Calculated properties

When Sr$_{3}$Au$_{4}$Al$_{2}$ (010) [C2/m] (6.9 Å film) is calculated with HSE06, the work function Φ is 2.98 eV.
When the point defect $\mathrm{Br_{S}}$ in FeRh$_{2}$S$_{4}$ [I4$_{1}$/amd] (1 in 16) is calculated with PBEsol (remark: doubtful), the density of states within about 0.4 eV of the Fermi energy is 0.543 states/eV per atom, the net spin magnetization integrated over the cell is 0.059 Bohr magnetons and the largest atomic spin magnetic moment is 1.299 Bohr magnetons.
We ran BLYP on TaMo$_{2}$ [Fd$\bar{3}$m] (remark: doubtful: it includes the strain energy of another functional's geometry) and found that its enthalpy of formation is 0.08 eV per atom.
When the point defect $\mathrm{V_{Ir}}^{0}$ (site 2 of 4) in Y$_{3}$ZrIr$_{8}$ [Cm] (36-atom cell) is calculated with HSE06 (remark: doubtful: the average over energy may be far from the value at the Fermi level itself, and can even change the other way), the density of states within about 0.4 eV of the Fermi energy is 0.545 states/eV per atom.
We ran r2SCAN on RuNiCu8Al2 [P3m1] and found that its density of states within about 0.4 eV of the Fermi energy is 0.530 states/eV per atom.
We ran HSE06 on the point defect $\mathrm{V_{Hf}}^{0}$ (site 2 of 4) in Hf$_{4}$NbC$_{2}$N$_{3}$ [Cm] (30-atom cell) and found that its density of states within about 0.4 eV of the Fermi energy is 0.189 states/eV per atom.
When InAlP2 [Pmm2] is calculated with PBEsol, the unit-cell edge length a is 4.010 Å, the unit cell dimension b is 4.010 Å and the lattice constant c is 16.99 Å.
When the point defect $\mathrm{Sb_{Se}}$ in GdCuOSe [P4/nmm] (1 in 8) is calculated with HSE06, the calculated width of the largest electronic gap close to E$_{F}$ is 1.589 eV, the calculated HOMO-LUMO energy gap ΔE$_{HL}$ is 0.000 eV and the largest atomic spin magnetic moment is 6.848 Bohr magnetons.
We ran HSEsol on the (100) surface of Cs3H2F [I4/mmm] (10.8 Å film) and found that its electron affinity is 0.78 eV.
We ran PET-MAD-S 1.6 (machine-learned potential) on Hf$_{4}$Zr$_{4}$MoW$_{3}$Ir$_{4}$ [P$\bar{4}$3m] and found that its average volume per atom is 17.9 Å³ per atom.
We ran MACE-MPA-0 (machine-learned potential) on As substituting for Si in Ca3Pt4Si2 [C2/m] (1 in 6) and found that its substitutional energy is 0.34 eV.
When Ag$_{4}$Al$_{5}$ [P$\bar{1}$] is calculated with PBEsol (remark: without LO-TO splitting), the highest optical phonon frequency at Γ is 311 cm⁻¹.
When FePd$_{3}$Cu (100) [Cmcm] (5.8 Å film) is calculated with r²SCAN+rVV10, the surface formation energy is 2.14 J/m².
We ran PBEsol on the point defect $\mathrm{Zr_{Ba}}$ (14-fold site) in Ba$_{2}$Mg$_{3}$Si$_{4}$ [P$\bar{1}$] (1 in 8) and found that its substitutional energy is 2.00 eV.
We ran r2SCAN on the (001) surface of YNi4Sn6 [I-42m] (4.6 Å film) and found that its surface formation energy is 0.91 J/m².
We ran HSE06 on Sr$_{2}$ZrTiO$_{6}$ (100) [I4/m] (11.2 Å film) and found that its ionization potential is 7.10 eV.
When CdInPSe [R3m] is calculated with PBEsol, the elastic constant C$_{13}$ is 37.80 GPa, the elastic constant C$_{33}$ is 104.9 GPa, the elastic constant C$_{44}$ is 19.66 GPa, the Poisson's ratio (Hill) is 0.326, the longitudinal wave velocity of the polycrystalline aggregate is 4.138 km/s and the polycrystalline transverse sound velocity is 2.104 km/s.
We ran PET-OMat-S (machine-learned potential) on Fe substituting for Pt in ZrPtIn5 [P4/mmm] (1 in 4) and found that its substitutional energy is 1.40 eV.
We ran EAM (force field) on Pt$_{3}$Cu$_{4}$ [C2/m] and found that its bulk modulus B$_{0}$ is 171 GPa.
When the point defect $\mathrm{Ca_{Sr}}$ in BaSrAl$_{4}$ [F$\bar{4}$3m] (1 in 4) is calculated with r²SCAN+SOC, the density of states within about 0.4 eV of the Fermi energy is 0.477 states/eV per atom.
When RbAg$_{3}$Se$_{2}$ [P$\bar{3}$m1] is calculated with DD-RSH-CAM, the calculated energy band gap is 3.50 eV.
When the point defect $\mathrm{Pb_{Bi}}$ in Sc$_{4}$BiAs$_{2}$ [P2$_{1}$/m] (1 in 4) is calculated with HSE06, the substitutional energy is 0.60 eV.
When the (110) surface of CrAl [Imma] (8.6 Å film) is calculated with LDA (remark: doubtful), the magnetic moment per atom is 0.29 μB per atom.
When Pt substituting for Ga in chalcopyrite CuGaS2 [I-42d] (1 in 8) is calculated with HSE06 (remark: doubtful: the run may have ended in a false, metastable or unconverged electronic or spin state), the calculated width of the largest electronic gap close to E$_{F}$ is 1.093 eV, the calculated HOMO-LUMO energy gap ΔE$_{HL}$ is 0.000 eV, the net spin magnetization integrated over the cell is 1 Bohr magnetons and the largest atomic spin magnetic moment is 0.402 Bohr magnetons. When undoped CuGaS2 (I-42d) is measured, the band gap is 2.43 eV.
We ran HSE12s+SOC on PtZnIn (110) [F$\bar{4}$3m] (6.5 Å film) and found that its calculated energy band gap is 0.00 eV.
When the point defect $\mathrm{Sn_{Pd}}^{0}$ (site 1 of 3) in Sr$_{2}$Pd$_{4}$Sn$_{3}$As [P$\bar{4}$m2] (30-atom cell, from the pure elements) is calculated with PBEsol, the energy of formation is 0.83 eV.
When a neutral Nb vacancy (site 3 of 3) in ZrNb5N6 [P-6m2] (48-atom cell, from the pure elements) is calculated with HSE06 (remark: doubtful: it includes the strain energy of another functional's geometry), the energy of formation is 3.08 eV.
We ran SevenNet-l3i5 (machine-learned potential) on KGeF$_{2}$Cl [P2$_{1}$/m] and found that its average volume per atom is 23.0 Å³ per atom.
We ran PBEsol on Nb$_{8}$Mn (100) [I4/mmm] (19.3 Å film) and found that its surface formation energy is 2.59 J/m².
We ran r2SCAN on MgZn$_{2}$S$_{3}$ (010) [Imm2] (17.4 Å film) and found that its surface formation energy is 0.54 J/m².
We ran r2SCAN on Ag$_{4}$CdHgBr$_{8}$ [Amm2] and found that its hole conductivity effective mass (directional harmonic mean) is 0.846 m_e and its formation energy referenced to the I$\bar{4}$2m phases of Ag$_{2}$HgBr$_{4}$ and Ag$_{2}$CdBr$_{4}$ is -0.002 meV atom⁻¹.
When D019 Ni$_{3}$Al (0001) (8.1 Å film) is calculated with r2SCAN (remark: doubtful: it includes the strain energy of another functional's geometry), the surface formation energy is 2.11 J/m².